First-principles data

DFT (PBEsol) gives orthorhombic PdPtRhY (Pmmm, #47) (keeping the ScRhPtPd lattice) a ρ(300 K) of 13.0 μΩ·cm.

PBEsol+SOC gives cubic NiBa2SeO6 (Fm-3m, #225) (remark: not the ground state) a magnetization M of 0.20 μB per atom.

HISS gives Sn2Cd3SSe4 (R3m) (on the lattice of Sn2Ge3SSe4) (remark: doubtful: it relaxed to a cell whose proportions differ from the given one's by over 8%) a theoretical min. direct gap of 1.554 eV.

DFT (r2SCAN) gives rhombohedral Cd4MgS2Se3 (R3m, #160) (uniaxial strain ε = -4.5% along [0001]) an average transverse strain of 1.414 %.

DFT (r2SCAN) gives trigonal Hf2NaN3 (P-3m1, #164) (+1% equibiaxial strain in (0001), other strain components zero) a lowest zone-center optical phonon frequency (negative if imaginary) of 66.08 cm^-1.

DFT (r2SCAN) predicts that monoclinic GaB3PAs3 (Cm, #8) has an electron effective mass of 0.30 m0.

PET-OMAD-S (machine-learned potential) predicts that rhombohedral ReB2 (R-3m, #166) (remark: without LO-TO splitting) has a highest-frequency Γ mode without LO–TO splitting of 930 cm^-1.

DFT (r2SCAN) gives Ba3CaTe4 (Cmmm) an atomic volume of 41.2 Å^3/atom.

hybrid DFT (HSE06) predicts that tetragonal SnZn2GeN4 (I-4, #82) has a theoretical VBM–CBM gap of 2.03 eV.

DFT (PBEsol) gives trigonal Mg5BaP4 (P-3m1, #164) (uniaxial strain ε = +2.25% along [1-100]) (remark: without LO-TO splitting) a highest-frequency Γ mode without LO–TO splitting of 343 cm^-1.

PET-OMat-S (machine-learned potential) gives cubic AlNiCuMg (F-43m, #216) a longitudinal sound speed in the polycrystalline material of 5.781 km s⁻¹, a polycrystalline transverse sound velocity of 3.138 km s⁻¹ and a Debye temperature from elastic constants of 438.0 K.

DFT (PBEsol) predicts that tetragonal Sn3Si7 (I-4m2, #119) (uniaxial strain ε = +1.5% along [110]) (remark: without LO-TO splitting) has a highest-frequency Γ mode without LO–TO splitting of 457 cm^-1.

PET-OMAD-S (machine-learned potential) gives ZrTiVSi6 (Cm) (remark: doubtful: it relaxed to a cell whose proportions differ from the given one's by over 8%; without LO-TO splitting) a highest-frequency Γ mode without LO–TO splitting of 352 cm^-1.

hybrid DFT (HSE06) gives hexagonal Zn2HgS3 (P6_3mc, #186) a theoretical min. direct gap of 1.783 eV and an orientationally averaged effective hole mass (harmonic average) of 0.465 m0.

PET-OMAD-S (machine-learned potential) predicts that monoclinic In3Tl2Br3I2 (C2/m, #12) has a shear modulus (VRH average) of 5.22 GPa, a VRH-averaged elastic modulus E of 14.11 GPa, a highest Γ-point phonon frequency of the simulation cell of 94.23 cm^-1, a Tl5Br3I2–In5Br3I2 mixing energy (C2/m endmembers as reference) of 1.151 meV per atom, a νH of 0.352 and a longitudinal sound speed in the polycrystalline material of 2.015 km s⁻¹.

DFT (r2SCAN) predicts that monoclinic CdZnMg4O6 (C2/m, #12) (remark: doubtful) has an orientationally averaged effective hole mass (harmonic average) of 1.455 m0.